According to r2SCAN, SrPtAl₂Ge [I4mm] has a CIELAB lightness L* of 77, a color coordinate a* of -2, a colour coordinate b* of -3 and a CIELAB chroma of 4.
At the r2SCAN level, La₂AgAuZn₄ [Amm2] shows a CIELAB lightness L* of 83, a color coordinate a* of -4, a colour coordinate b* of 6 and a CIELAB chroma of 8.
According to r2SCAN, Sr2InTeO6 [P21/c] has a CIELAB lightness L* of 37, a color coordinate a* of 1, a colour coordinate b* of 5 and a CIELAB chroma of 5.
According to r2SCAN, Ni₃As [Cmcm] has a CIELAB lightness L* of 81, a color coordinate a* of -1, a colour coordinate b* of 7 and a CIELAB chroma of 7.